Computed values

| compound | system | method | remark | result |
|---|---|---|---|---|
| a-HfO$_2$ (6.7 OH/nm²) | (cyclopentadienyl)trimethoxohafnium adsorbed on a full inhibitor layer of (dimethylamino)trimethylsilane (bound by SiMe3(NMe2) + H* → SiC3H9* + C2H7N; 2.5 per nm²), less one molecule per cell,, simulation cell cross-section 1.19 nm² | r2SCAN+rVV10 | one patch of a glass that a learned potential made | minimum O(molecule)–H(surface) distance 1.58 Å; minimum Hf(molecule)–O(surface) distance 2.40 Å; minimum O(molecule)–Hf(surface) distance 2.35 Å; vertical position of the precursor's Hf atom relative to the topmost non-hydrogen atom of the unperturbed layer, positive above -2.6 Å; net molecular charge in the adsorbed state (Bader partitioning) 0.04 e |
| bare TiN(100) | MoO2Cl2 adsorbed on a full inhibitor layer of 1,2-ethanedithiol (bound by ethanedithiol → C2H5S2* + ½ H2; 3.4 per nm²), less one molecule per cell,, 1.78 nm² cell | transition-state theory on rev-vdW-DF2//r2SCAN+rVV10 | not checked against measurements; the reference layer relaxed to a lower form; with estimated vibrations | activation energy of non-dissociative desorption at 400 °C (Arrhenius) 2.49 eV; base-10 logarithm of the rate constant for desorption of the intact molecule in s⁻¹ at 250 °C -4.9; base-10 logarithm of the rate constant for desorption of the intact molecule in s⁻¹ at 400 °C 0.5; base-10 logarithm of the rate constant for desorption of the intact molecule in s⁻¹ at 550 °C 3.9 |
| amorphous SiO2 with 4.1 OH per nm² | reaction O-H* + GaCl3 → O-GaCl2* + HCl at a full inhibitor layer of (dimethylamino)trimethylsilane (bound by SiMe3(NMe2) + H* → SiC3H9* + C2H7N; 2.8 per nm²), less one molecule per cell,, 1.45 nm² cell | HSE06-D3(BJ)//r2SCAN+rVV10 | not checked against measurements; one patch of a glass that a learned potential made; the slab has a lower form | apparent activation energy relative to the separated reactants -0.17 eV; activation barrier relative to the adsorbed state 0.94 eV; increase in TS energy caused by the inhibitor, relative to the uninhibited surface, each at its best site 0.29 eV; E(adsorbed products) − E(separated reactants) -0.58 eV; reaction energy from the separated reactants to the separated products -0.12 eV |
| bare W(110) | reaction C6H18NSi2* → CH2* + C5H16NSi2* at a full inhibitor layer of hexamethyldisilazane (bound by SiMe3(NHSiMe3) → Si2C6H18N* + ½ H2; 2.0 per nm²), 1.48 nm² cell | transition-state theory on r2SCAN+rVV10 | this method missed its lab check on layers' densities and losses; some of the layer's molecules broke further as it was packed; the products may lie far above their lowest places; with estimated vibrations | base-10 logarithm of the reverse rate coefficient in s⁻¹ at 250 °C 9.5 |